Compound  Space group  experiment  Method  B_0 [GPa]
hcp Zn  #194  bulk modulus 59.8 GPa (300 K)  PBEsol  87